{"formula": "V_O + NH complex near the a-Al2O3/a-InGaZn4O7 interface", "case": "a-Al2O3 side of interface 1, d = 0.2 Å", "xc": "HISS", "remark": "one site in one model; a metastable level in HSE06; the passivant doesn't stay bonded at the defect; the same calculation in HSE06 missed its lab check", "transition level above valence band of amorphous InGaZn4O7 (+2/+1) [eV]": 1.48, "transition level above valence band of amorphous InGaZn4O7 (+1/0) [eV]": 1.19}
{"formula": "missing O atom with N added, near the boundary of amorphous HfO2 on amorphous InGaZn4O7", "case": "a-InGaZn4O7 side of interface 1, d = 2.7 Å", "xc": "DFT-r2SCAN", "remark": "one site in one model; the glass itself may hold the carrier; includes a wider rearrangement of the stack; the same calculation in HSE06 missed its lab check", "transition level above valence band of amorphous InGaZn4O7 (+3/+2) [eV]": 0.63, "transition level above valence band of amorphous InGaZn4O7 (+2/0) [eV]": 0.79}